Calculated properties

## tetragonal WPt<sub>4</sub> in I4/m, -1.2% isotropic strain within the (110) plane
EAM (force field) results
strain energy: 2.472 meV atom⁻¹
mean in-plane stress σ<sub>∥</sub> (positive = tensile): -2.118 GPa

## tetragonal ordered InAs<sub>0.875</sub>Sb<sub>0.125</sub> in P-4m2, +3.6% isotropic strain within the (001) plane
DFT (r2SCAN) results
remark: doubtful
strain energy: 15.60 meV atom⁻¹

## cubic Y<sub>2</sub>MnS<sub>4</sub> in Fd-3m, uniaxial ε_[001] = +3%, ε<sub>⊥</sub> = 0
PET-OMat-S (machine-learned potential) results
strain energy: 6.069 meV atom⁻¹
uniaxial stress (tension positive): 2.674 GPa

## tetragonal WVO<sub>4</sub> in I4<sub>1</sub>md, under uniaxial strain of +1.5% in the [100] direction
MACE-MPA-0 (machine-learned potential) results
strain energy: 2.072 meV atom⁻¹
uniaxial stress (tension positive): 3.764 GPa

## tetragonal Ti<sub>4</sub>TaAl<sub>5</sub> in P4/mmm, -0.8% isotropic strain within the (001) plane
MACE-MPA-0 (machine-learned potential) results
strain energy: 1.244 meV atom⁻¹
mean in-plane stress σ<sub>∥</sub> (positive = tensile): -1.552 GPa

## K2TeBrCl5 in I4mm, -1.2% uniaxial strain along [100]
DFT (r2SCAN) results
strain energy: 0.294 meV atom⁻¹
uniaxial stress (tension positive): -0.260 GPa

## tetragonal ZrSnSi<sub>2</sub>O<sub>8</sub> in I-4, +3% equibiaxial strain in (001), other strain components zero
MS-B86bl results
strain energy: 28.72 meV atom⁻¹
mean in-plane stress σ<sub>∥</sub> (positive = tensile): 15.20 GPa

## orthorhombic Cs<sub>2</sub>AuBi in Cmcm, -3% isotropic strain within the (100) plane
MACE-MPA-0 (machine-learned potential) results
strain energy: 6.937 meV atom⁻¹
mean in-plane stress σ<sub>∥</sub> (positive = tensile): -0.830 GPa